DFT results

When tetrakis(dimethylamido)hafnium adsorbed on a full inhibitor layer of acetic acid (bound by AcOH + OH* → C2H3O2* + H2O; 3.4 per nm²), less one molecule per cell, on a-SiO₂ with an OH site density of 4.1 sites/nm² (surface cell area 1.45 nm²) is calculated with transition-state theory on optB88-vdW//r²SCAN+rVV10 (remark: not checked against measurements; one patch of a glass that a learned potential made; the slab has a lower form; with estimated vibrations), the log10 of the rate constant of molecular desorption in s⁻¹ (150 °C) is 9.6 and the log10 of the rate constant of molecular desorption in s⁻¹ (250 °C) is 12.0.
When tetrakis(tert-butoxo)hafnium adsorbed on a full inhibitor layer of butylphosphonic acid (bound by BuPO3H2 + OH* → PC4H10O3* + H2O; 3.3 per nm²) on amorphous HfO2 with 6.7 OH per nm² (1.19 nm² cell) is calculated with transition-state theory on rev-vdW-DF2//r²SCAN+rVV10 (remark: not checked against measurements; crowded by its periodic images; one patch of a glass that a learned potential made; with estimated vibrations), the log10 of the rate constant of molecular desorption in s⁻¹ (150 °C) is 11.7.
When (ethylcyclopentadienyl)(pyrrolyl)ruthenium adsorbed on a full inhibitor layer of butanethiol (bound by BuSH → C4H9S* + ½ H2; 5.7 per nm²), less one molecule per cell, on bare Ru(0001) surface (surface cell area 1.57 nm²) is calculated with transition-state theory on rev-vdW-DF2//r²SCAN+rVV10 (remark: not checked against measurements; with estimated vibrations), the log10 of the rate constant of molecular desorption in s⁻¹ (150 °C) is 12.5.
We ran transition-state theory on optB88-vdW//r²SCAN+rVV10 on tetrakis(dimethylamido)hafnium adsorbed on a full inhibitor layer of ethanol (bound by EtOH → C2H5O* + ½ H2; 6.7 per nm²), less one molecule per cell, on bare W(110) surface (surface cell area 1.48 nm²) (remark: not checked against measurements; its electronic state is in doubt; the reference layer relaxed to a lower form; with estimated vibrations) and found that its log10 of the rate constant of molecular desorption in s⁻¹ (150 °C) is 10.4 and its log10 of the rate constant of molecular desorption in s⁻¹ (250 °C) is 12.1.
When HfCl4 adsorbed on a full inhibitor layer of 2,2,6,6-tetramethyl-3,5-heptanedione (enol) (bound by Hthd + NH2* → C11H19O2* + NH3; 1.7 per nm²) on a-Si₃N₄ with 4.3 NH₂/nm² and 4.3 NH/nm² (surface cell area 1.16 nm²) is calculated with transition-state theory on r²SCAN+rVV10 (remark: not checked against measurements; one patch of a glass that a learned potential made; the slab has a lower form; with estimated vibrations), the log10 of the rate constant of molecular desorption in s⁻¹ (150 °C) is 12.9.
We ran transition-state theory on rev-vdW-DF2//r²SCAN+rVV10 on MoO2Cl2 adsorbed on a full inhibitor layer of acetylacetone (enol) (bound by Hacac → C5H7O2* + ½ H2; 2.7 per nm²) on bare Cu(111) (1.48 nm² cell) (remark: not checked against measurements; the adsorbed precursor is ionized, so this holds only at about one per cell; with estimated vibrations) and found that its log10 of the rate constant of molecular desorption in s⁻¹ (250 °C) is 12.4.
When dichlorobis(cyclopentadienyl)hafnium adsorbed on H-terminated Si(100)-(2×1), one H per surface dimer atom (surface cell area 1.18 nm²) is calculated with transition-state theory on rev-vdW-DF2//r²SCAN+rVV10 (remark: not checked against measurements), the log10 of the rate constant of molecular desorption in s⁻¹ (150 °C) is 12.4.
We ran transition-state theory on optB88-vdW//r²SCAN+rVV10 on Mo(CO)6 adsorbed on a full inhibitor layer of (dimethylamino)trimethylsilane (bound by SiMe3(NMe2) → SiC5H14N* + ½ H2; 2.0 per nm²) on bare Mo(110) surface (surface cell area 1.54 nm²) (remark: not checked against measurements; it binds more strongly between the inhibitors; its electronic state is in doubt; with estimated vibrations) and found that its log10 of the rate constant of molecular desorption in s⁻¹ (150 °C) is 12.6.
When bis(tert-butylimido)bis(dimethylamido)molybdenum adsorbed on a full inhibitor layer of acetylacetone (enol) (bound by Hacac + OH* → C5H7O2* + H2O; 3.6 per nm²) on a-Al₂O₃ with an OH site density of 7.2 sites/nm² (surface cell area 1.11 nm²) is calculated with transition-state theory on r²SCAN+rVV10 (remark: not checked against measurements; crowded by its periodic images; one patch of a glass that a learned potential made; the slab has a lower form; with estimated vibrations), the log10 of the rate constant of molecular desorption in s⁻¹ (150 °C) is 11.6.